First-principles data

With HSE06 ΔSCF on r2SCAN geometries, we obtain for Sb at a substitutional site complexed with O at an interstitial site in Ge (at the measured lattice, charge +1, atom: O with 2 Ge at 1.79 to 1.80 Å, part of the defect) (remark: such values missed their lab check; one k-point can split like atoms by about 0.3 eV) a core-level O 1s binding-energy shift (relative to interstitial O at charge 0) of 0.33 eV. Calculations on an O atom (bonded to 1 H at 0.97 Å, 1 Ga at 1.94 Å, 1 Zn at 2.06 Å and 1 In at 2.29 Å; bonded to the added H; 5.5 Å into the amorphous InGaZnO4 from the interface) at an O vacancy with added 2 H (charge +2; 5.1 Å into the amorphous InGaZnO4 from the interface) in a stack of a-HfO2-coated a-InGaZnO4 with r2SCAN ΔSCF on HSE06 geometries (remark: atoms' shifts narrowly missed their lab check; one small model of the interface; includes a wider rearrangement of the stack; the passivant doesn't stay bonded at the defect) yield a core-level O 1s binding-energy shift (relative to the same atom without the defect) of 2.57 eV. Calculations on an O atom (neighbours Zn at 2.09 Å (which has 4 O), In at 2.13 Å (6 O), In at 2.15 Å (5 O), In at 2.23 Å (6 O); 3.03 Å from the defect) at interstitial H (charge -1; as H on metal; nearest metals Zn at 1.7 Å, In at 2.0 Å, Ga at 3.0 Å, In at 3.3 Å and Zn at 3.4 Å) in amorphous oxide with a metal composition of In:Ga:Zn = 3:2:1 with HSE06 ΔSCF on r2SCAN geometries (remark: not checked against measurements; a learned potential made the glass; usually not the lowest form at this charge; includes a lasting rearrangement of the glass; without the cell's charged background, about 0.2 eV higher per unit of positive charge) yield a core-level O 1s binding-energy shift (relative to its element's mean in the defect-free film) of -0.72 eV. Calculations on an added O atom (bonded to 3 In at 2.08 to 2.20 Å and 1 Zn at 2.09 Å; 3.6 Å into the amorphous InGaZnO4 from the interface) at interstitial O (charge -2; 3.6 Å into the amorphous InGaZnO4 from the interface) in a stack of a-SiO2-coated a-InGaZnO4 with PBEsol ΔSCF on HSE06 geometries (remark: atoms' shifts narrowly missed their lab check; one small model of the interface; includes a wider rearrangement of the stack) yield a core-level O 1s binding-energy shift (relative to the mean line inside the amorphous InGaZnO4 without the defect) of -1.41 eV, an initial-state part of the O 1s shift (relative to the mean line inside the amorphous InGaZnO4 without the defect) of -1.35 eV and a final-state (screening) part of the O 1s shift (relative to the mean line inside the amorphous InGaZnO4 without the defect) of -0.06 eV. With r2SCAN ΔSCF, we obtain for an O atom (neighbours Ga at 1.90 Å (which has 4 O), Ga at 1.97 Å (5 O), In at 2.20 Å (5 O), In at 2.24 Å (6 O); 2.45 Å from the defect) at an O vacancy holding one H (charge +1; as H on metal; the missing O was bonded to 1 In and 2 Ga; nearest metals Ga at 1.7 Å, In at 2.0 Å, Ga at 2.6 Å, Ga at 3.3 Å and In at 3.4 Å) in amorphous In-Ga oxide (In:Ga = 1:2) (remark: not checked against measurements; a learned potential made the glass; without the cell's charged background, about 0.2 eV higher per unit of positive charge) a core-level O 1s binding-energy shift (relative to its element's mean in the defect-free film) of 0.60 eV. With LAK ΔSCF on r2SCAN geometries, we obtain for an O atom (neighbours Zn at 2.01 Å (which has 4 O), In at 2.09 Å (5 O), In at 2.14 Å (6 O), Zn at 2.16 Å (3 O); 2.92 Å from the defect) at an O vacancy with one H 2.8 Å away (charge -1; as H on metal; the missing O was bonded to 2 Ga and 2 Zn; the metals nearest to the vacant site are Ga at 1.5 Å, Ga at 1.6 Å, Zn at 2.5 Å, Zn at 2.8 Å and Ga at 3.6 Å) in amorphous InGaZnO4 of low density (5.24 g/cm³) (remark: not checked against measurements; a learned potential made the glass; metals trap two of the electrons, and in HSE06 such forms are almost never as stable as charge +1; without the cell's charged background, about 0.2 eV higher per unit of positive charge) a core-level O 1s binding-energy shift (relative to its element's mean in the defect-free film) of -0.52 eV. Calculations on an O atom (bonded to H and C, and to La of the surface) of intact adsorbed acetic acid on clean h-La2O3(0001) surface (coverage 0.83 per nm²) with HSE06 ΔSCF on r2SCAN+rVV10 geometries (remark: its lab check passed, but had no case like this; the substrate's O line converged slowly; at best metastable, as a reacted form is lower; a little less sure, as it converged slowly) yield a core-level O 1s binding-energy shift (relative to the substrate's own line) of 3.90 eV. Calculations on an O atom (bonded to H and O, and to Si of the surface) of intact adsorbed H2O2 on bare β-Si3N4 (0001) surface (coverage 0.67 per nm²) with r2SCAN ΔSCF on r2SCAN+rVV10 geometries (remark: not checked against measurements; the surface is metastable, as it has a lower form; at best metastable, as a reacted form is lower; less sure, as electrons probably drifted into a level that the hole pulls down) yield a core-level O 1s binding-energy shift (relative to O bonded to H and O in gaseous H2O2) of 0.17 eV and a final-state (screening) part of the O 1s shift (relative to O bonded to H and O in gaseous H2O2) of -2.80 eV. With r2SCAN ΔSCF, we obtain for an O atom (neighbours In at 2.08 Å (which has 5 O), In at 2.12 Å (5 O), In at 2.21 Å (6 O), Zn at 2.25 Å (5 O); 3.72 Å from the defect) at an O vacancy holding two H (charge 0; as two H on metals; the missing O was bonded to 3 In; nearest metals In at 1.8 Å, In at 2.3 Å, In at 2.4 Å, In at 3.1 Å and In at 3.3 Å) in non-crystalline In-Zn oxide of metal composition In:Zn = 5:1 (remark: not checked against measurements; a learned potential made the glass) a core-level O 1s binding-energy shift (relative to its element's mean in the defect-free film) of -0.30 eV. Calculations on an O atom (neighbours In at 2.07 Å (which has 4 O), In at 2.08 Å (5 O), In at 2.14 Å (6 O), In at 2.43 Å (6 O); 2.52 Å from the defect) at an O vacancy holding two H (charge 0; as two H on metals; the missing O was bonded to 2 In and 2 Zn; nearest metals Zn at 2.0 Å, In at 2.1 Å, Zn at 2.5 Å, In at 2.7 Å and In at 3.4 Å) in non-crystalline In-Zn oxide of metal composition In:Zn = 1:1 with HSE06 ΔSCF on r2SCAN geometries (remark: not checked against measurements; a learned potential made the glass; the structure isn't a minimum in HSE06) yield a core-level O 1s binding-energy shift (relative to its element's mean in the defect-free film) of -0.18 eV. Calculations on an O atom (bonded to C, and to Hf of the surface) of intact adsorbed Mo(CO)6 on clean (001) face of HfO2 in the monoclinic phase (coverage 0.95 per nm²) with PBEsol ΔSCF on r2SCAN+rVV10 geometries (remark: not checked against measurements; the surface is metastable, as it has a lower form; a bond of the surface opens) yield a core-level O 1s binding-energy shift (relative to O bonded to C in gaseous hexacarbonylmolybdenum) of -1.23 eV. Calculations on an O atom (bonded to 1 Ga at 1.97 Å and 2 Hf at 2.09 to 2.16 Å; 2.5 Å from the defect's centre; 0.6 Å into the amorphous HfO2 from the interface) at an O vacancy (charge 0; 0.5 Å into the amorphous In3GaZn2O8 from the interface) in a stack of a-HfO2-coated a-In3GaZn2O8 with r2SCAN ΔSCF on HSE06 geometries (remark: atoms' shifts narrowly missed their lab check; one small model of the interface) yield a core-level O 1s binding-energy shift (relative to the mean line inside the amorphous HfO2 without the defect) of 0.03 eV. With r2SCAN ΔSCF on r2SCAN+rVV10 geometries, we obtain for an O atom (in C2H3O2, which has no bond to the surface; bonded to C; accepting 2 H bonds from N; one of 2 alike) of reacted acetic acid (split into C2H3O2 (with no bond to the surface) and H (on N)) on NH2/NH3-terminated GaN(0001) (3:1, one adsorbate on each top Ga atom) (coverage 0.95 per nm²) (remark: not checked against measurements; the slab has an unscreened polarization field; other products may be lower) a core-level O 1s binding-energy shift (relative to O bonded to C in gaseous AcOH) of -3.45 eV, an initial-state part of the O 1s shift (relative to O bonded to C in gaseous AcOH) of -1.74 eV and a final-state (screening) part of the O 1s shift (relative to O bonded to C in gaseous AcOH) of -1.71 eV. With HSE06 ΔSCF, we obtain for an O atom (bonded to 2 Si at 1.62 Å with an angle of 175°; 4.9 Å from the defect's centre; 0.5 Å into the amorphous Si4O5N2 from the interface) at an O vacancy (charge 0; 4.7 Å into the amorphous Si4O5N2 from the interface) in a stack of Si4O5N2 on (001) silicon (remark: atoms' shifts narrowly missed their lab check; one small model of the interface) a core-level O 1s binding-energy shift (relative to the mean line inside the amorphous Si4O5N2 without the defect) of -0.68 eV. With r2SCAN ΔSCF on r2SCAN+rVV10 geometries, we obtain for an O atom (bonded to H and C, and to Ga of the surface; donating 2 H bonds to O) of intact adsorbed MeOH on hydroxylated β-Ga2O3(010) surface with 5.8 terminal and 5.8 bridging OH groups per nm² (coverage 0.73 per nm²) (remark: not checked against measurements) a core-level O 1s binding-energy shift (relative to O bonded to H and C in gaseous MeOH) of -0.41 eV, an initial-state part of the O 1s shift (relative to O bonded to H and C in gaseous MeOH) of 1.54 eV and a final-state (screening) part of the O 1s shift (relative to O bonded to H and C in gaseous MeOH) of -1.95 eV. With HSE06 ΔSCF on r2SCAN geometries, we obtain for an O atom (neighbours Zn at 1.86 Å (which has 4 O), Zn at 1.95 Å (4 O), In at 2.02 Å (5 O); 2.81 Å from the defect) at an O vacancy holding one H (charge -1; as H on metal; the missing O was bonded to 1 Ga and 3 Zn; nearest metals Zn at 1.7 Å, Ga at 2.1 Å, Zn at 2.5 Å, Zn at 2.8 Å and In at 2.8 Å) in amorphous oxide with a metal composition of In:Ga:Zn = 2:1:2 (remark: not checked against measurements; a learned potential made the glass; it may ionize in a larger cell; metals trap two of the electrons, and in HSE06 such forms are almost never as stable as charge +1; without the cell's charged background, about 0.2 eV higher per unit of positive charge) a core-level O 1s binding-energy shift (relative to its element's mean in the defect-free film) of -0.24 eV. With LAK ΔSCF on r2SCAN geometries, we obtain for an O atom (of a hydroxyl; neighbours In at 2.23 Å (which has 6 O), In at 2.26 Å (5 O), In at 2.40 Å (6 O); H at 0.984 Å; 0.98 Å from the defect) at interstitial H (charge +1; as a hydroxyl; nearest metals Ga at 2.5 Å, In at 2.6 Å, In at 2.6 Å, In at 2.8 Å and Zn at 3.2 Å) in amorphous oxide with a metal composition of In:Ga:Zn = 2:3:1 (remark: a learned potential made the glass; includes a lasting rearrangement of the glass; without the cell's charged background, about 0.2 eV higher per unit of positive charge) a core-level O 1s binding-energy shift (relative to its element's mean in the defect-free film) of 1.48 eV. Calculations on an O atom (of a hydroxyl; neighbours Zn at 2.14 Å (which has 4 O), In at 2.24 Å (6 O), In at 2.38 Å (6 O); H at 0.988 Å; 0.99 Å from the defect) at interstitial H (charge -1; as a hydroxyl; nearest metals In at 2.6 Å, In at 2.6 Å, In at 2.8 Å, In at 2.9 Å and Zn at 2.9 Å) in amorphous oxide with a metal composition of In:Ga:Zn = 10:1:1 with LAK ΔSCF on r2SCAN geometries (remark: a learned potential made the glass; metals trap two of the electrons, and in HSE06 such forms are almost never as stable as charge +1; includes a lasting rearrangement of the glass; without the cell's charged background, about 0.2 eV higher per unit of positive charge) yield a core-level O 1s binding-energy shift (relative to its element's mean in the defect-free film) of 1.27 eV. With HSE06 ΔSCF on r2SCAN geometries, we obtain for substitutional Ge on the Y site complexed with an O vacancy in bixbyite Y2O3 (charge +3, on the Y site with 6 O at 2.25 to 2.33 Å, atom: O with 1 Ge at 1.81 Å and 3 Y at 2.37 to 2.72 Å, 1.8 Å from the defect) (remark: such values missed their lab check) a core-level O 1s binding-energy shift (relative to the perfect crystal) of 1.95 eV. Calculations on an O atom (neighbours Zn at 1.94 Å (which has 4 O), In at 2.14 Å (5 O), In at 2.19 Å (6 O), Zn at 2.50 Å (4 O); 2.73 Å from the defect) at interstitial H (charge -1; as H on metal; nearest metals Zn at 1.6 Å, Zn at 1.7 Å, Zn at 3.2 Å, Zn at 3.2 Å and Zn at 3.2 Å) in amorphous In-Zn oxide (In:Zn = 1:2) with LAK ΔSCF on r2SCAN geometries (remark: not checked against measurements; a learned potential made the glass; usually not the lowest form at this charge; without the cell's charged background, about 0.2 eV higher per unit of positive charge) yield a core-level O 1s binding-energy shift (relative to its element's mean in the defect-free film) of -0.43 eV. Calculations on an O atom (neighbours Ga at 1.89 Å (which has 5 O), In at 2.15 Å (5 O), In at 2.16 Å (6 O); 2.78 Å from the defect) at interstitial H (charge -1; as H on metal; nearest metals Zn at 1.9 Å, In at 1.9 Å, Zn at 2.1 Å, Zn at 2.2 Å and In at 3.4 Å) in amorphous oxide with a metal composition of In:Ga:Zn = 2:1:3 with r2SCAN ΔSCF (remark: not checked against measurements; a learned potential made the glass; usually not the lowest form at this charge; includes a lasting rearrangement of the glass; without the cell's charged background, about 0.2 eV higher per unit of positive charge) yield a core-level O 1s binding-energy shift (relative to its element's mean in the defect-free film) of -0.65 eV. With PBEsol ΔSCF on r2SCAN+rVV10 geometries, we obtain for an O atom (bonded to H and O; donating an H bond to O) of intact adsorbed H2O2 on bare anatase-phase TiO2 (101) substrate (coverage 0.86 per nm²) (remark: not checked against measurements; less sure, as electrons probably drifted into a level that the hole pulls down) a core-level O 1s binding-energy shift (relative to O bonded to H and O in gaseous H2O2) of -2.05 eV. With r2SCAN ΔSCF, we obtain for an O atom (bonded to 1 Si at 1.62 Å and 1 Ti at 1.88 Å with an angle of 95°; bonded to the added Ti; 4.0 Å into the amorphous SiO2 from the electrode's outer plane) at Ti on Si's site (2.1 Å into the amorphous SiO2 from the electrode's outer plane) in a stack of TiN(001)/amorphous SiO2/TiN(001) with an excess of 1.7 O atoms nm⁻² (remark: atoms' shifts narrowly missed their lab check; one small model of the interface; the shift's zero is unsure by a few tenths of an eV) a core-level O 1s binding-energy shift (relative to the mean line 3 to 5.5 Å from the metal in the amorphous SiO2 without the defect) of -2.23 eV. Calculations on an O atom (bonded to 2 Si at 1.63 to 1.65 Å with an angle of 166°; 4.7 Å from the defect's centre; 2.6 Å into the amorphous SiO2 from the Si/SiO2 interface at the channel's lower face) at an O vacancy (charge 0; 0.9 Å into the amorphous Hf0.5Zr0.5O2 from the SiO2/Hf0.5Zr0.5O2 interface nearest the channel's lower face) in a stack of Hf0.5Zr0.5O2/SiO2 bilayer on (001) silicon with PBEsol ΔSCF on HSE06 geometries (remark: atoms' shifts narrowly missed their lab check; one small model of the interface) yield a core-level O 1s binding-energy shift (relative to the mean line inside the amorphous SiO2 on the channel's upper face without the defect) of -0.05 eV, an initial-state part of the O 1s shift (relative to the mean line inside the amorphous SiO2 on the channel's upper face without the defect) of 0.15 eV and a final-state (screening) part of the O 1s shift (relative to the mean line inside the amorphous SiO2 on the channel's upper face without the defect) of -0.20 eV.